Calculated properties

- GaEt3 adsorbed on bare Cu(111), molecular adsorbate, areal density 1.14 nm⁻²: rev-vdW-DF2 shortest bond length between an Ga atom of the adsorbate and an Cu atom of the surface 2.78 angstrom